First-principles data

β-Si3N4 (P63/m), complex formed by O at the N position and a N-site vacancy (O(N)–V(N)), charge 0, on the N site with 3 Si at 1.73 Å and the N site with 3 Si at 1.73 to 1.74 Å, atom: N with 3 Si at 1.71 to 1.72 Å, 3.1 Å from the defect by r2SCAN meta-GGA (remark: the vacancy's electrons may be shared out unevenly) => N Bader charge q (ground state) -2.33 e, change in N Bader charge relative to the perfect crystal -0.02 e
α-cristobalite SiO2(101) with 4.9 single silanols per nm², N atom (in C9H23HfN2O; bonded to 2 C and Hf; one of 2 alike) of the adsorbed product of the step O-Hf(NEtMe)3* + iPrOH → O-Hf(NEtMe)2(OiPr)* + HNEtMe (earlier: Hf(NEtMe)4 binds at O-H and loses NEtMe as HNEtMe), coverage 0.61 per nm² by r²SCAN on r²SCAN+rVV10 geometries (remark: the product may have lower forms) => ground-state q_Bader(N) -1.29 e, final-state partial charge on N from Bader analysis, including the charge of the core hole -1.20 e, increase in the adsorbate's Bader electron population with the core hole (an overestimate of the charge transfer) 0.11, highest minus lowest initial-state N 1s core-level shift (CLS) among like atoms 0.22 eV
GaN, interstitial F (F(i)), charge -1, atom: N with 4 Ga at 1.91 to 2.00 Å and 1 F at 2.43 Å, 2.4 Å from the defect by r2SCAN meta-GGA => N Bader charge q (ground state) -1.62 e, change in N Bader charge relative to the perfect crystal -0.01 e
wurtzite AlN (P63mc), Ge on Al's site, charge +1, atom: N with 1 Ge at 1.87 Å and 3 Al at 1.92 to 1.94 Å, 1.9 Å from the defect by r2SCAN meta-GGA => N Bader charge q (ground state) -2.14 e, change in N Bader charge relative to the perfect crystal 0.27 e
Ru(0001), with a quarter layer of O in hcp hollows (2×2), N atom (bonded to 2 C and Mo, and to Ru of the surface; one of 2 alike) of intact adsorbed Mo(NMe2)4, coverage 0.99 per nm² by r²SCAN on r²SCAN+rVV10 geometries (remark: partly dissociated, with a bond stretched by over 18%) => ground-state q_Bader(N) -1.12 e, final-state partial charge on N from Bader analysis, including the charge of the core hole -1.14 e, increase in the adsorbate's Bader electron population with the core hole (an overestimate of the charge transfer) 0.72, highest minus lowest initial-state N 1s core-level shift (CLS) among like atoms 0.13 eV
bare TiN(100) surface, N atom (bonded to 2 C) of intact adsorbed 1,2,4-triazole, adsorbate coverage of 0.86 per nm² by r²SCAN on r²SCAN+rVV10 geometries (remark: a charge-transfer final state, so the main line may lie higher) => final-state partial charge on N from Bader analysis, including the charge of the core hole -1.18 e, increase in the adsorbate's Bader electron population with the core hole (an overestimate of the charge transfer) 0.87
adsorbate-free W (110) facet, N atom (in C6H18N3Ti; bonded to 2 C and Ti, and to W of the surface; one of 2 alike) of the adsorbed product of the step Ti(NMe2)4 → Ti(NMe2)3* + NMe2*, adsorbate coverage of 0.88 per nm² by r²SCAN on r²SCAN+rVV10 geometries (remark: the product may have lower forms) => ground-state q_Bader(N) -1.28 e, final-state partial charge on N from Bader analysis, including the charge of the core hole -1.21 e, increase in the adsorbate's Bader electron population with the core hole (an overestimate of the charge transfer) 0.66
a-HfO2 (6.7 OH/nm²), N atom (bonded to 2 C and Si, and to Hf of the surface) of intact adsorbed trimethyl(pyrrolidino)silane, adsorbate coverage of 0.84 per nm² by r²SCAN on r²SCAN+rVV10 geometries (remark: one small patch, and a learned potential made the glass) => ground-state q_Bader(N) -1.47 e, final-state partial charge on N from Bader analysis, including the charge of the core hole -1.30 e, increase in the adsorbate's Bader electron population with the core hole (an overestimate of the charge transfer) 0.13
hydroxylated monoclinic ZrO2(-111), with 4.5 bridging OH per nm², N atom (bonded to 2 C, and to Zr of the surface) of intact adsorbed pyridine, coverage 0.75 per nm² by r²SCAN on r²SCAN+rVV10 geometries => ground-state q_Bader(N) -1.35 e, final-state partial charge on N from Bader analysis, including the charge of the core hole -1.20 e, increase in the adsorbate's Bader electron population with the core hole (an overestimate of the charge transfer) 0.13
bare CoSi2(111), ending in a Si-Co-Si trilayer, N atom (bonded to 2 C and Ti) of intact adsorbed Ti(NMe2)4, coverage 0.91 per nm² by r²SCAN on r²SCAN+rVV10 geometries (remark: the hole is probably overscreened in this small cell) => final-state partial charge on N from Bader analysis, including the charge of the core hole -1.16 e, increase in the adsorbate's Bader electron population with the core hole (an overestimate of the charge transfer) 0.76